Calculated properties

Crystal  Space group  Theory  Result
BaCa₆Mg  #166  r2SCAN meta-GGA  average Ba Bader charge 0.54 e; average Ca Bader charge 0.29 e; average Mg Bader charge -2.30 e
Ag₂BeGeO₄  #82  r2SCAN meta-GGA  average Ag Bader charge 0.63 e; average Be Bader charge 1.77 e; average Ge Bader charge 2.45 e; average O Bader charge -1.37 e